Simulation summary

Q: What does PBEsol give for C at the asymmetric 104° grain boundary (2 -3 5)/(-1 0 -1) in MnP-type NiSi (lowest arrangement found, 3.16 solute atoms per nm²) (remark: not checked against measurements; the solute changed the boundary's structure; a lower structure may exist; may depend on the cell's size)?
A: The segregation energy from its most stable site in bulk NiSi (negative if bound) (mean per solute atom) is -2.08 eV.